First-principles data

compound & space group & theory & result \\
\hline
stannite Cu2ZnSiTe4 & I-42m, no. 121 & r2SCAN+rVV10 & field gradient Vzz (Cu) -0.99 ×10²¹ V/m²; field gradient's asymmetry (Cu) 0.00; quadrupole coupling size (Cu) 5.27 MHz; highest NQR line (Cu) 2.63 MHz; field gradient Vzz (Zn) 1.32 ×10²¹ V/m²; field gradient's asymmetry (Zn) 0.00 \\
CuGaTe2 & R3m & r2SCAN+rVV10 & field gradient Vzz (Cu) 5.21 ×10²¹ V/m²; field gradient's asymmetry (Cu) 0.00; quadrupole coupling size (Cu) 27.7 MHz; highest NQR line (Cu) 13.9 MHz; field gradient Vzz (Ga) -5.82 ×10²¹ V/m²; field gradient's asymmetry (Ga) 0.00 \\